First-principles data

amorphous In-Ga-Zn oxide (In:Ga:Zn = 3:2:1), O atom (bonded to 2 In and 2 Ga; to 1 In and 2 Ga without the defect; 3.93 Å from the defect) at interstitial H (charge -1; as a hydroxyl; nearest metals Ga at 2.4 Å, Ga at 2.5 Å, In at 2.6 Å, In at 2.9 Å and Ga at 3.3 Å)
functional: LAK on r2SCAN geometries
remark: such values missed their lab check; a learned potential made the glass; metals trap two of the electrons, and in HSE06 such forms are almost never as stable as charge +1
nuclear quadrupole coupling constant C_Q of ¹⁷O: -1.41 MHz

amorphous oxide with a metal composition of In:Ga:Zn = 2:3:1, O atom (bonded to 1 In and 2 Ga at 1.83 to 2.11 Å), melt-quench model no. 4, without defects
functional: r2SCAN meta-GGA
remark: such values missed their lab check; a learned potential made the glass
nuclear quadrupole coupling constant C_Q of ¹⁷O: 6.57 MHz
η (EFG): 0.23

gallium zinc oxide (amorphous, 1 Ga per 2 Zn), O atom (bonded to 1 Ga and 3 Zn; 2.85 Å from the defect) at interstitial H (charge +1; as a hydroxyl; nearest metals Ga at 2.2 Å, Ga at 2.4 Å, Zn at 2.5 Å, Zn at 2.7 Å and Zn at 2.9 Å)
functional: HSE06 on r2SCAN geometries
remark: such values missed their lab check; a learned potential made the glass; the sign means little, as η is near 1
nuclear quadrupole coupling constant C_Q of ¹⁷O: -1.94 MHz

amorphous Ga-Zn oxide (Ga:Zn = 5:1), O atom (bonded to 2 Ga and 1 Zn; 3.79 Å from the defect) at interstitial H (charge -1; as a hydroxyl; nearest metals Ga at 2.4 Å, Ga at 2.5 Å, Zn at 2.8 Å, Ga at 2.9 Å and Ga at 3.0 Å)
functional: HSE06 on r2SCAN geometries
remark: such values missed their lab check; a learned potential made the glass; metals trap two of the electrons; includes a lasting rearrangement of the glass
nuclear quadrupole coupling constant C_Q of ¹⁷O: 6.04 MHz

indium gallium oxide (amorphous, 1 In per 5 Ga), O atom (bonded to 3 Ga at 1.82 to 1.92 Å) (the higher in coupling of 2 such), melt-quench model no. 8, without defects
functional: HSE06 on r2SCAN geometries
remark: such values missed their lab check; a learned potential made the glass
nuclear quadrupole coupling constant C_Q of ¹⁷O: 5.55 MHz

indium gallium oxide (amorphous, 2 In per 1 Ga), O atom (bonded to 1 In and 2 Ga; 3.24 Å from the defect) at an O vacancy (charge +2; the missing O was bonded to 3 In; nearest metals In at 2.3 Å, In at 2.6 Å, Ga at 2.9 Å, In at 3.3 Å and Ga at 3.4 Å)
functional: LAK on r2SCAN geometries
remark: such values missed their lab check; a learned potential made the glass
nuclear quadrupole coupling constant C_Q of ¹⁷O: 5.31 MHz

amorphous oxide with a metal composition of In:Ga:Zn = 2:1:1, O atom (bonded to 2 In, 1 Ga and 1 Zn; 3.75 Å from the defect) at an O vacancy (charge 0; the missing O was bonded to 2 In, 1 Ga and 1 Zn; nearest metals Ga at 2.2 Å, Zn at 2.2 Å, In at 2.3 Å, In at 2.6 Å and In at 3.0 Å)
functional: HSE06 on r2SCAN geometries
remark: such values missed their lab check; a learned potential made the glass; includes a lasting rearrangement of the glass
nuclear quadrupole coupling constant C_Q of ¹⁷O: -2.19 MHz

amorphous Ga-Zn oxide (Ga:Zn = 1:1), O atom (bonded to 2 Ga and 1 Zn; 3.11 Å from the defect) at interstitial H (charge +1; as a hydroxyl; nearest metals Zn at 2.4 Å, Zn at 2.4 Å, Zn at 2.6 Å, Ga at 2.7 Å and Zn at 2.7 Å)
functional: HSE06 on r2SCAN geometries
remark: such values missed their lab check; a learned potential made the glass; includes a lasting rearrangement of the glass; the sign means little, as η is near 1
nuclear quadrupole coupling constant C_Q of ¹⁷O: 5.65 MHz

amorphous oxide with a metal composition of In:Ga:Zn = 10:1:1, O atom (bonded to 4 In at 2.10 to 2.45 Å), melt-quench model no. 6, without defects
functional: r2SCAN meta-GGA
remark: such values missed their lab check; a learned potential made the glass
nuclear quadrupole coupling constant C_Q of ¹⁷O: 2.48 MHz
η (EFG): 0.70

amorphous InGaZnO4 (cooled at 3 K/ps), O atom (bonded to 2 In and 2 Zn at 1.88 to 2.43 Å), defect-free, quenched sample 6
functional: r2SCAN meta-GGA
remark: such values missed their lab check; a learned potential made the glass
nuclear quadrupole coupling constant C_Q of ¹⁷O: 4.19 MHz
η (EFG): 0.31

amorphous oxide with a metal composition of In:Ga:Zn = 1:2:1, O atom (bonded to 1 In and 2 Ga; 2.31 Å from the defect) at an O vacancy holding one H (charge -1; as H on metal; the missing O was bonded to 1 In and 2 Ga; nearest metals Ga at 1.9 Å, In at 2.0 Å, Ga at 2.5 Å, Zn at 2.7 Å and In at 3.1 Å)
functional: LAK on r2SCAN geometries
remark: such values missed their lab check; a learned potential made the glass; metals trap two of the electrons, and in HSE06 such forms are almost never as stable as charge +1; includes a lasting rearrangement of the glass
nuclear quadrupole coupling constant C_Q of ¹⁷O: 5.75 MHz

amorphous In-Zn oxide (In:Zn = 5:1), O atom (bonded to 3 In; 3.12 Å from the defect) at an O vacancy (charge +2; the missing O was bonded to 3 In; nearest metals In at 2.3 Å, In at 2.4 Å, In at 2.4 Å, In at 3.2 Å and In at 3.5 Å)
functional: HSE06 on r2SCAN geometries
remark: such values missed their lab check; a learned potential made the glass
nuclear quadrupole coupling constant C_Q of ¹⁷O: 6.42 MHz

amorphous In-Ga oxide (In:Ga = 1:2), O atom (bonded to 3 Ga; 2.79 Å from the defect) at an O vacancy holding one H (charge +1; as H on metal; the missing O was bonded to 3 Ga; nearest metals Ga at 1.7 Å, Ga at 1.9 Å, Ga at 2.2 Å, In at 3.2 Å and Ga at 3.7 Å)
functional: r2SCAN meta-GGA
remark: such values missed their lab check; a learned potential made the glass; includes a lasting rearrangement of the glass
nuclear quadrupole coupling constant C_Q of ¹⁷O: 6.66 MHz
η (EFG): 0.08

amorphous In-Ga-Zn oxide (In:Ga:Zn = 1:4:1), O atom (bonded to 1 In and 2 Ga; 3.76 Å from the defect) at interstitial H (charge +1; as a hydroxyl; nearest metals Ga at 2.4 Å, Ga at 2.4 Å, Ga at 2.8 Å, Zn at 2.9 Å and Ga at 3.0 Å)
functional: r2SCAN meta-GGA
remark: such values missed their lab check; a learned potential made the glass
nuclear quadrupole coupling constant C_Q of ¹⁷O: 6.21 MHz
η (EFG): 0.08

indium zinc oxide (amorphous, 1 In per 2 Zn), O atom (bonded to 2 In and 2 Zn at 1.96 to 2.23 Å), melt-quench model no. 4, without defects
functional: r2SCAN meta-GGA
remark: such values missed their lab check; a learned potential made the glass
nuclear quadrupole coupling constant C_Q of ¹⁷O: -2.38 MHz
η (EFG): 0.81

amorphous In-Ga-Zn oxide (In:Ga:Zn = 3:1:2), O atom (bonded to 2 In and 2 Zn; 3.52 Å from the defect) at an O vacancy with one H 4.4 Å away (charge -1; as H on metal; the missing O was bonded to 3 In; the metals nearest to the vacant site are In at 1.5 Å, In at 2.2 Å, Ga at 2.5 Å, In at 2.7 Å and In at 3.5 Å)
functional: r2SCAN meta-GGA
remark: such values missed their lab check; a learned potential made the glass; it may ionize in a larger cell; metals trap two of the electrons, and in HSE06 such forms are almost never as stable as charge +1; includes a lasting rearrangement of the glass
nuclear quadrupole coupling constant C_Q of ¹⁷O: 2.56 MHz
η (EFG): 0.10

In2O3 with an amorphous structure, O atom (bonded to 3 In; 2.05 Å from the defect) at interstitial H (charge +1; as a hydroxyl; nearest metals In at 2.6 Å, In at 2.7 Å, In at 3.1 Å, In at 3.3 Å and In at 3.4 Å)
functional: r2SCAN meta-GGA
remark: such values missed their lab check; a learned potential made the glass; includes a lasting rearrangement of the glass
nuclear quadrupole coupling constant C_Q of ¹⁷O: 4.09 MHz
η (EFG): 0.73

amorphous oxide with a metal composition of In:Ga:Zn = 1:3:6, O atom (bonded to 1 Ga and 2 Zn; 3.13 Å from the defect) at an O vacancy (charge +2; the missing O was bonded to 1 Ga and 3 Zn; nearest metals Zn at 2.0 Å, Zn at 2.0 Å, Ga at 2.2 Å, Zn at 2.8 Å and Ga at 3.0 Å)
functional: r2SCAN meta-GGA
remark: such values missed their lab check; a learned potential made the glass; includes a lasting rearrangement of the glass; the sign means little, as η is near 1
nuclear quadrupole coupling constant C_Q of ¹⁷O: -5.50 MHz
η (EFG): 0.99

amorphous In-Ga-Zn oxide (In:Ga:Zn = 2:1:3), O atom (bonded to 1 In, 1 Ga and 2 Zn at 1.98 to 2.28 Å), defect-free, quenched sample 6
functional: HSE06 on r2SCAN geometries
remark: such values missed their lab check; a learned potential made the glass
nuclear quadrupole coupling constant C_Q of ¹⁷O: 2.26 MHz

gallium zinc oxide (amorphous, 2 Ga per 1 Zn), O atom (bonded to 3 Ga; 3.00 Å from the defect) at an O vacancy with two H 3.4 and 5.8 Å away (charge +2; as one H on metal and a hydroxyl; the missing O was bonded to 2 Ga and 1 Zn; the metals nearest to the vacant site are Ga at 1.7 Å, Ga at 2.0 Å, Zn at 2.2 Å, Ga at 3.3 Å and Zn at 3.4 Å)
functional: LAK on r2SCAN geometries
remark: such values missed their lab check; a learned potential made the glass; includes a lasting rearrangement of the glass
nuclear quadrupole coupling constant C_Q of ¹⁷O: 4.21 MHz

indium zinc oxide (amorphous, 1 In per 1 Zn), O atom (bonded to 4 In; 3.56 Å from the defect) at an O vacancy (charge +2; the missing O was bonded to 2 In and 2 Zn; nearest metals Zn at 2.1 Å, In at 2.3 Å, Zn at 2.5 Å, In at 3.0 Å and In at 3.6 Å)
functional: HSE06 on r2SCAN geometries
remark: such values missed their lab check; a learned potential made the glass; includes a lasting rearrangement of the glass
nuclear quadrupole coupling constant C_Q of ¹⁷O: 2.42 MHz

amorphous In-Ga-Zn oxide (In:Ga:Zn = 5:1:3), O atom (bonded to 2 In and 1 Ga; 3.44 Å from the defect) at an O vacancy (charge +2; the missing O was bonded to 3 In and 1 Zn; nearest metals Zn at 2.2 Å, In at 2.4 Å, In at 2.5 Å, In at 2.6 Å and In at 3.0 Å)
functional: r2SCAN meta-GGA
remark: such values missed their lab check; a learned potential made the glass
nuclear quadrupole coupling constant C_Q of ¹⁷O: 5.50 MHz
η (EFG): 0.24

amorphous oxide with a metal composition of In:Ga:Zn = 1:1:4, O atom (bonded to 4 Zn; 2.92 Å from the defect) at interstitial H (charge -1; as a hydroxyl; nearest metals Zn at 2.3 Å, Zn at 2.5 Å, Zn at 2.5 Å, Zn at 2.6 Å and Ga at 2.9 Å)
functional: HSE06 on r2SCAN geometries
remark: such values missed their lab check; a learned potential made the glass; it may ionize in a larger cell; metals trap two of the electrons, and in HSE06 such forms are almost never as stable as charge +1; includes a lasting rearrangement of the glass
nuclear quadrupole coupling constant C_Q of ¹⁷O: -1.95 MHz

indium gallium oxide (amorphous, 1 In per 1 Ga), O atom (bonded to 1 In and 2 Ga at 1.89 to 2.11 Å), melt-quench model no. 8, without defects
functional: r2SCAN meta-GGA
remark: such values missed their lab check; a learned potential made the glass
nuclear quadrupole coupling constant C_Q of ¹⁷O: -2.90 MHz
η (EFG): 0.67

gallium zinc oxide (amorphous, 1 Ga per 5 Zn), O atom (bonded to 1 Ga and 2 Zn; 2.21 Å from the defect) at an O vacancy holding two H (charge +2; as one H on metal and a hydroxyl; the missing O was bonded to 2 Ga and 1 Zn; nearest metals Ga at 1.7 Å, Zn at 2.0 Å, Ga at 2.9 Å, Zn at 3.0 Å and Ga at 3.3 Å)
functional: LAK on r2SCAN geometries
remark: such values missed their lab check; a learned potential made the glass; the sign means little, as η is near 1
nuclear quadrupole coupling constant C_Q of ¹⁷O: -3.88 MHz

indium zinc oxide (amorphous, 1 In per 5 Zn), O atom (bonded to 1 In and 3 Zn; 3.41 Å from the defect) at interstitial H (charge -1; as a hydroxyl; nearest metals Zn at 2.4 Å, Zn at 2.5 Å, Zn at 2.7 Å, Zn at 2.8 Å and Zn at 2.8 Å)
functional: LAK on r2SCAN geometries
remark: such values missed their lab check; a learned potential made the glass; it may ionize in a larger cell; metals trap two of the electrons, and in HSE06 such forms are almost never as stable as charge +1
nuclear quadrupole coupling constant C_Q of ¹⁷O: -1.92 MHz

indium gallium oxide (amorphous, 3 In per 1 Ga), O atom (bonded to 4 In; 2.74 Å from the defect) at an O vacancy (charge +2; the missing O was bonded to 3 In; nearest metals In at 2.5 Å, In at 2.6 Å, In at 2.9 Å, Ga at 3.1 Å and In at 3.2 Å)
functional: r2SCAN meta-GGA
remark: such values missed their lab check; a learned potential made the glass; includes a lasting rearrangement of the glass
nuclear quadrupole coupling constant C_Q of ¹⁷O: -3.17 MHz
η (EFG): 0.70

indium zinc oxide (amorphous, 1 In per 3 Zn), O atom (bonded to 1 In and 3 Zn; 3.37 Å from the defect) at an O vacancy holding one H (charge +1; as H on metal; the missing O was bonded to 1 In and 3 Zn; nearest metals Zn at 1.8 Å, In at 2.1 Å, Zn at 2.5 Å, Zn at 2.6 Å and Zn at 2.9 Å)
functional: r2SCAN meta-GGA
remark: such values missed their lab check; a learned potential made the glass
nuclear quadrupole coupling constant C_Q of ¹⁷O: 4.30 MHz
η (EFG): 0.38

amorphous oxide with a metal composition of In:Ga:Zn = 3:1:1, O atom (bonded to 3 In and 1 Ga; 3.73 Å from the defect) at an O vacancy with one H 2.9 Å away (charge -1; as H on metal; the missing O was bonded to 2 In, 1 Ga and 1 Zn; the metals nearest to the vacant site are Ga at 1.4 Å, In at 2.0 Å, In at 2.2 Å, Zn at 2.4 Å and Ga at 3.2 Å)
functional: HSE06 on r2SCAN geometries
remark: such values missed their lab check; a learned potential made the glass; the structure isn't a minimum in HSE06; it may ionize in a larger cell; metals trap two of the electrons, and in HSE06 such forms are almost never as stable as charge +1
nuclear quadrupole coupling constant C_Q of ¹⁷O: -2.24 MHz

amorphous oxide with a metal composition of In:Ga:Zn = 1:3:2, O atom (bonded to 2 Ga and 1 Zn at 1.84 to 1.98 Å), melt-quench model no. 6, without defects
functional: r2SCAN meta-GGA
remark: such values missed their lab check; a learned potential made the glass
nuclear quadrupole coupling constant C_Q of ¹⁷O: 4.54 MHz
η (EFG): 0.85